Simulation summary

formula, symmetry, case, theory, remark, result
Ag3VSe4, "P-43m, No. 215", -, r²SCAN+rVV10, -, bulk modulus 24 GPa
beta-NaFeO2-type lithium indium selenide(010) slab, -, -, r²SCAN+rVV10, -, surface energy 0.52 J m⁻²
Mg4HfTe6, "P-31m, No. 162", Ag interstitial (Ag_{i}), r²SCAN+rVV10, in a cell of 22 atoms, ΔV_rel(Ag_i) 10.0 Å³
PbAl2O4 (lead aluminate), "Ama2, No. 40", (100) face, DFT (r2SCAN), -, surface energy 1.07 J m⁻²
MgAl3As3Te, Pca21, -, hybrid DFT (HSE06), -, average volume per atom 25.1 Å3/atom
LaTiO2N (lanthanum titanium oxynitride), "P212121, No. 19", -, HSE06+D3, -, formation enthalpy -2.95 eV per atom
Zr3Ge2AsSeS2, "Pmmn, No. 59", -, DFT (r2SCAN), -, average volume per atom 18.5 Å3/atom
Gd2O3 (gadolinia), "P63mc, No. 186", -, DFT (r2SCAN), -, magnetic moment per atom 0.00 μ_B/atom
Cr2Sn3O8(P2O7)2, "P-1, No. 2", -, hybrid DFT (HSE06), -, computed minimum direct energy gap 4.01 eV; computed band gap in the presence of spin-orbit coupling 3.83 eV
Y16AlSi11, P-4, -, DFT (r2SCAN), -, formation enthalpy -0.77 eV per atom
CaCd(O2)2, "P21/c, No. 14", -, DFT (r2SCAN), -, magnetic moment per atom 0.00 μ_B/atom
LuZnGaO4, P21/c, -, hybrid DFT (HSE06), -, average volume per atom 12.0 Å3/atom